Simulation summary

Calculations on an isolated pair of neutral H and Al atoms (lowest electronic state found, classical scattering by the repulsive part of the potential, by centre-of-mass energy) with scalar-relativistic r2SCAN (remark: not checked against measurements) yield a cross section for momentum transfer at an energy of 100 eV of 0.642 Å², a cross section for momentum transfer at an energy of 300 eV of 0.226 Å² and a cross section for momentum transfer at an energy of 1000 eV of 0.0631 Å².
With scalar-relativistic MP2, we obtain for an isolated pair of neutral Ge and Pb atoms (lowest electronic state found, classical scattering by the repulsive part of the potential, by centre-of-mass energy) (remark: not checked against measurements) a cross section for momentum transfer at an energy of 100 eV of 4.86 Å² and a cross section for momentum transfer at an energy of 300 eV of 3.20 Å².